Task: estimate the r2SCAN's bands fitted to HSE06's (with spin-orbit coupling) result for Zn₂AsI (space group I4̄2d).
Answer: input bandgap (HSE06+SOC) 1.96 eV